First-principles data

baddeleyite-type HfO₂, W–S defect pair (WHf–SO), charge 0, spin 1, on the O site with 3 Hf at a mean 2.08 Å, about C1 symmetry, nucleus: Hf with 7 O at 2.04 to 2.25 Å, 3.34 Å from the atom with the most spin
functional: PBEsol on HSE06 geometries
remark: hardly checked against measurements for such a metal; the isotropic part lacks core polarization
isotropic hyperfine coupling constant of ¹⁷⁷Hf: 11.0 MHz
axial part (A∥ − A_iso)/2 of the ¹⁷⁷Hf hyperfine tensor: -0.28 MHz

a-In–Ga–Zn–O with cation ratio In:Ga:Zn = 2:1:3, Ga atom (bonded to 4 O; 2.53 Å from the defect) at an O vacancy holding two H (charge 0; as two H on metals; the missing O was bonded to 1 Ga and 3 Zn; nearest metals Zn at 1.9 Å, Zn at 2.0 Å, Zn at 2.5 Å, Ga at 3.2 Å and Zn at 3.3 Å)
functional: LAK on r2SCAN geometries
remark: such values missed their lab check; a learned potential made the glass; the sign means little, as η is near 1
⁷¹Ga quadrupole coupling constant (C_Q): 22.8 MHz

inward-diffusion transition state of O at the stepped Ir(211) surface, 5.5 O/nm² (4/cell), weakest-bound adatom, surface ↔ subsurface (≤ 2.15 Å deep), most stable site of each, rest on the surface
functional: rev-vdW-DF2
remark: the highest saddle may be that of a move along the surface; the saddle leads to a state with a displaced host atom
maximum displacement d_max of any host atom in response to all O in the supercell: 1.43 Å
E_strain of the host lattice (whole cell, due to all O atoms): 3.79 eV

amorphous In-Ga-Zn oxide (In:Ga:Zn = 3:2:1), O atom (bonded to 1 Ga and 2 Zn; 1.98 Å from the defect) at interstitial H (charge +1; as a hydroxyl; nearest metals In at 2.6 Å, In at 2.7 Å, In at 2.7 Å, Ga at 2.8 Å and In at 3.0 Å)
functional: DFT-r2SCAN
remark: such values missed their lab check; a learned potential made the glass
NQCC C_Q for ¹⁷O: -4.13 MHz
ηQ: 0.48

bare GaN(10-10), reaction InMe3 → InMe2* + Me* (dissociative adsorption), 0.99 nm² supercell
functional: r2SCAN+rVV10
remark: this method missed its lab check on barriers; a lower path may exist; no saddle was found; the barrier from the intact adsorbed state is unknown
activation barrier from the start of the path: 0.00 eV

single Mo adatom on the Co_0.75Bi_0.25 top layer of Co(0001)
functional: transition-state theory on RPBE
remark: not checked against measurements; the adatom is metastable, as it's lower once it enters or rearranges the surface; a lower route may have been missed; the added element's arrangement is assumed; the prefactor is assumed, and may be tenfold off
exchange rate per path with a surface atom at 25 °C: 88 s⁻¹
exchange rate per path with a surface atom at 100 °C: 11000 s⁻¹
exchange rate per path with a surface atom at 250 °C: 2.6e+06 s⁻¹
exchange rate per path with a surface atom at 400 °C: 5.5e+07 s⁻¹

beta-Si₃N₄, Tc on the Si site (TcSi), charge 0, spin 1/2, about Cs symmetry, nucleus: Tc with 4 N at 1.87 to 2.02 Å, part of the defect and with the most spin
functional: r2SCAN on HSE06 geometries
remark: transition-metal guests' couplings missed their lab check; the orbital term is left out, and may be large
isotropic ⁹⁹Tc hyperfine coupling a: -303 MHz
technetium-99 anisotropic hyperfine coupling b (A∥ = a + 2b): -115 MHz

chlorine diffusing along a symmetric Σ3 (112)[11̄0] tilt boundary in FCC rhodium
functional: RPBE
remark: the same calculation in r2SCAN missed its lab check
activation energy for migration of the Cl–vacancy pair on Rh sites along [11̄0]: 1.44 eV
activation energy for migration of the Cl–vacancy pair on Rh sites along [111̄]: 1.42 eV
migration energy of the Cl interstitial or interstitialcy along [11̄0]: 0.39 eV

gaseous MoCl2(OH), name: dichloro(hydroxo)molybdenum
functional: binary-encounter-Bethe (BEB) theory on G0W0 levels//ωB97X-D3(BJ)
remark: not checked against measurements
⟨σ_ion v⟩ for Maxwellian electrons at kT_e = 2 eV: 3.9e-16 m³/s
⟨σ_ion v⟩ for Maxwellian electrons at kT_e = 3 eV: 3.2e-15 m³/s
⟨σ_ion v⟩ for Maxwellian electrons at kT_e = 5 eV: 2e-14 m³/s
⟨σ_ion v⟩ for Maxwellian electrons at kT_e = 10 eV: 1e-13 m³/s

Hf substituting for Si near the interface between HfO₂ and Si(001), 1.3 Å into the Si from interface 2, the lower (001) face of Si against HfO2, at a site bonded to 4 Si
functional: HISS
remark: one site in one model; one charge is only metastable; includes a wider rearrangement of the stack
thermodynamic charge-state transition energy (0/-1) from the top of the silicon valence band: 1.43 eV

a-InGaO (In:Ga = 2:1), O atom (bonded to 1 In and 2 Ga at 1.95 to 2.28 Å), undefected host, quenched structure no. 3
functional: DFT-r2SCAN
remark: such values missed their lab check; a learned potential made the glass
NQCC C_Q for ¹⁷O: -4.66 MHz
ηQ: 0.37

polar o-HfO₂ co-doped with cation-site Y (6.25%) and anion-site H (3.12%), 0 GPa, one Hf₃₀Y₂O₆₂H₂ quasirandom supercell, lowest of the unconstrained ferroelectric switching paths found, 32 formula units
functional: HSE06 on r2SCAN+rVV10 geometries
computed electronic band gap (at the transition state): 5.9 eV

diamond cubic Si, Ga–Au defect pair (GaSi–AuSi), charge +1, spin 1/2, about Cs symmetry, nucleus: Si with 4 Si at 2.35 to 2.36 Å, 3.75 Å from the atom with the most spin, mean of 2 alike
functional: DFT-HSE06
remark: the isotropic part lacks core polarization
²⁹Si principal hyperfine coupling constant (smallest in magnitude): -9.53 MHz
²⁹Si A-tensor principal component of second-largest magnitude: -10.0 MHz
largest-magnitude principal value of the ²⁹Si hyperfine tensor: -23.3 MHz

aqueous oxidation of the Ge-H bond of Ge(GeH3)3-H (a cluster model of germanium) by peracetic acid with HF, 1 mol dm⁻³ preassociated etchant, 3 further water molecules treated explicitly, oxidation in one elementary step
functional: LC-ωPBE-D3(BJ)/SMD//B3LYP-D4
remark: this method missed its lab check; B3LYP-D4 and ωB97M-V disagree, so the saddle may be misplaced; ωB97M-V's barriers for Ge and SiGe are far above those from measured etch rates
ΔG‡ at 25 °C (maximum rise in G from the reactants or any prior minimum): 131.6 kJ/mol
common logarithm of the transition-state theory (TST) rate per bond per second with 1 molar pre-associated etchant at 25 °C: -10.3

cubic Y₂O₃ (space group Ia3̄), vacancy–N defect pair (VY–NO), defect charge +2, Y site with CN = 6, host d(Y–O) = 2.25–2.33 Å
functional: DFT-r2SCAN
remark: such values missed their lab check
initial-state ΔBE(O 1s) vs. defect-free crystal (single atom at r = 2.0 Å from defect center): 4.61 eV
initial-state ΔBE(O 1s) vs. defect-free crystal (single atom at r = 2.1 Å from defect center): 4.61 eV
ΔEB(O 1s) relative to the perfect crystal (initial state, mean of 2 atoms 2.7 Å from the defect centre): 0.03 eV
initial-state ΔBE(O 1s) vs. defect-free crystal (single atom at r = 3.3 Å from defect center): 0.85 eV
initial-state ΔBE(O 1s) vs. defect-free crystal (single atom at r = 3.4 Å from defect center): -0.48 eV
initial-state ΔBE(O 1s) vs. defect-free crystal (single atom at r = 3.6 Å from defect center): 0.75 eV

Ga-site Sn near the a-HfO₂/a-InGaZnO₄ interface, a-InGaZnO₄ side, 2.9 Å from interface 1, site with 4 O nearest neighbors
functional: HISS
remark: one site in one model; shallow levels aren't counted
most stable charge state over the full EF range of the a-InGaZnO₄ bandgap: 1 e

a-In–Ga–Zn–O with cation ratio In:Ga:Zn = 1:2:1, O atom (bonded to 2 In, 1 Ga and 1 Zn; 4.00 Å from the defect) at an O vacancy (charge 0; the missing O was bonded to 2 Ga and 1 Zn; nearest metals Zn at 1.6 Å, Ga at 1.7 Å, Ga at 2.3 Å, Ga at 2.8 Å and Zn at 3.7 Å)
functional: DFT-r2SCAN
remark: not checked against measurements; a learned potential made the glass; with the core hole its sign may differ
initial-state O 1s core-level binding energy shift relative to the O average in the defect-free film: 0.37 eV
initial-state oxygen 1s core-electron binding energy minus that of the same atom without the defect: -0.07 eV

zinc-blende CdTe, In on the Cd site (InCd), charge +1, atom: Te with 1 In at 2.83 Å and 3 Cd at 2.89 Å, 2.8 Å from the defect
functional: PBEsol ΔSCF on r2SCAN geometries
remark: such values missed their lab check, which had only other elements
change in tellurium 3d binding energy from its perfect-crystal value: 0.49 eV

ZrSiO₄ in the amorphous state, reaction Si-O + NH3 → Si-NH2 + H-O of one molecule with one Si-O bond, single site picked for low TS energy, d(Si–O) = 1.64 Å, attacked Si coordination 4 O, leaving O coordination 1 Si + 2 Zr, angles to the bond at that O = 100°, 137°
functional: r2SCAN+rVV10
remark: barely checked against measurements; a learned potential made the glass; other bonds change too; probably about 0.2 eV too low, to judge by coupled cluster on molecules; the search is unsure in glasses with a metal
E(TS) − E(free molecule) − E(empty glass): 0.17 eV

Ni₂Si (space group Pnma), Li at an interstitial site (Liᵢ)
functional: DFT-r2SCAN
remark: not checked against measurements
dissolution energy of Li, referenced to bulk Li: 2.77 eV

PF₃-precovered (1.8 nm⁻²), Si-terminated CoSi₂(111) with adsorbed SiH₃SiH₂, surface cell area 1.12 nm²
functional: rev-vdW-DF2
remark: this method missed its lab check on clean surfaces; an adsorbed state may be short-lived
E_form using SiH₄ gas and H₂ gas as references: -0.87 eV

S/Mo(100) at a coverage of 2.5 atoms/nm², recoil ejection of Mo from the surface, Mo given momentum along the outward surface normal, 9 Mo-Mo and 1 Mo-S bonds to the rest of the surface, Δz = 0.98 Å below the highest atom, 0.79 nm² cell, 0 K
functional: r2SCAN molecular dynamics
remark: this method missed its lab check on differences between elements' cohesive energies; from the kinematics of one elastic head-on hit from behind, so not a sputtering threshold
lowest helium ion kinetic energy that can impart the threshold recoil: 44.6 eV
lowest neon ion kinetic energy that can impart the threshold recoil: 11.9 eV
lowest argon ion kinetic energy that can impart the threshold recoil: 8.27 eV
lowest krypton ion kinetic energy that can impart the threshold recoil: 6.89 eV
lowest xenon ion kinetic energy that can impart the threshold recoil: 7.03 eV
minimum electron kinetic energy needed to reach the recoil threshold: 243 keV

a-InZnO (In:Zn = 1:3), O atom (bonded to 1 In and 3 Zn; 3.53 Å from the defect) at interstitial H (charge -1; as a hydroxyl; nearest metals In at 2.4 Å, In at 2.5 Å, Zn at 2.6 Å, Zn at 2.8 Å and In at 3.0 Å)
functional: LAK on r2SCAN geometries
remark: such values missed their lab check; a learned potential made the glass; it may ionize in a larger cell; metals trap two of the electrons, and in HSE06 such forms are almost never as stable as charge +1
NQCC C_Q for ¹⁷O: -1.91 MHz

alpha-cristobalite SiO₂ (101) surface carrying 4.9 × 10¹⁴ single silanols/cm², band of the skeletal bend at C bonded to O and Ru (mixed with the skeletal bend at Ru bonded to seven C and O; skeletal bend at CH bonded to two C and Ru; the highest in wavenumber of 3 such; 2 modes per cell) at the reacting site before the step O-Ru(C5H5)(CO)2* + H2O → O-Ru(OH)(CO)2* + CpH (earlier: RuCpEt(CO)2 binds at O-H and loses Et as C2H6), cell area 1.6 nm²
functional: r2SCAN+rVV10
remark: such values missed their lab check in r2SCAN+rVV10
ω_harm (intensity-weighted mean): 581 cm^-1
harmonic frequency of the deuterated isotopologue (D replacing H): 561 cm^-1